Simulation summary

PBE0-D3(BJ)/SMD//B3LYP-D4 with 12 explicit outer waters gives the proton dissociation step [Pd(NH3)2(H2O)2]^2+ <=> [Pd(NH3)2(OH)(H2O)]^+ + H^+ in water (remark: the same calculation in ωB97M-V/SMD missed its lab check; the method's mean absolute error on like measurements is 2.2 log units) a pKa (25 °C) of 2.5.
PBEsol on r2SCAN geometries gives one impact of a neutral 25 eV Ar atom on rearranged form of amorphous SiO2 with F (incident along the normal, aimed at a point 0.1 Å from the middle of the widest gap between the top atoms, on a line that passes 1.84 Å from F 0.5 Å below the top and 1.56 Å from O 1.2 Å below the top, slab at 0 K) (remark: not checked against measurements; one trajectory, not a mean; a learned potential made the glass) a residual energy change ΔE (relaxed slab and departed species at rest minus unperturbed slab and free projectile) of 4.55 eV.
B2GP-PLYP-D3(BJ)//ωB97X-D3(BJ) predicts that fragmentation of a free AlCl molecule into the Al⁻ anion and atomic chlorine upon electron capture (remark: not checked against measurements) has a thermodynamic threshold energy at 0 K of 4.85 eV.
a collision-limit estimate on r2SCAN-D4//PBE0-D3(BJ) with Lindemann falloff predicts that the gas-phase reaction [CH3][N]1[SiH]2[N]([CH3])[C]12[CH3] → [CH3][N]1[Si]2[N]([CH3])[C]12[CH3] + H (remark: not checked against measurements) has a log10 of an upper bound on the rate constant in s⁻¹ at 300 °C, in 100 Pa of N2 of -9.7.